Calculations on the reactant complex of the gas-phase ligand exchange Ir(acac)3 + BH3 → IrH(acac)2 + BH2OC(CH3)(CHC(CH3)(O)) (singlet; acac: acetylacetonate) with ωB97X-D3(BJ) yield a boron–oxygen distance for the bond that the reaction forms of 1.66 angstrom and a bond order (Mayer) of the B–O bond formed on going from reactants to products of 0.49.